Within PET-OMat-S (machine-learned potential), ScYN2 [P4/mmm] is found to have a bulk modulus B of 170 GPa.

Within LDA, GaAlSb2 [R3m, #160] is found to have a bulk modulus B of 56 GPa.

Within PBE, rock-salt yttrium mononitride is found to have a bulk modulus B of 160 GPa.

Ag3Hg3Sn2 [Pmm2, #25] was studied in PET-OMAD-S (machine-learned potential), where its bulk modulus B equals 65 GPa.

Hg3ZnS2Se2 [I4/mmm] was studied in PET-OMAD-S (machine-learned potential), where its bulk modulus B equals 73 GPa.

Sc2YAlO6 [P-6m2] was studied in SevenNet-0 (machine-learned potential), where its bulk modulus B equals 152 GPa.

wurtzite GaSb [P63mc] was studied in PBE, where its bulk modulus B equals 45 GPa. As measured, GaSb (F-43m) has a bulk modulus of 56 GPa (polycrystal, 298 K).

Within PET-OMat-S (machine-learned potential), RuAuGe2 [Pmn2_1, #31] is found to have a bulk modulus B of 126 GPa.

wurtzite indium(III) nitride [P6_3mc, #186] was studied in PBE, where its bulk modulus B equals 121 GPa. Measurements on InN (P63mc) find a bulk modulus of 139 GPa (wurtzite, X-ray).

Within SevenNet-l3i5 (machine-learned potential), TaNbN2 [P4/mmm, #123] is found to have a bulk modulus B of 321 GPa.

Fe3Ni5Zn2 [P4/mmm, #123] was studied in PET-OMat-S (machine-learned potential), where its bulk modulus B equals 161 GPa.

Within PET-MAD-S 1.6 (machine-learned potential), Hg3SeTe2 [Imm2, #44] is found to have a bulk modulus B of 41 GPa.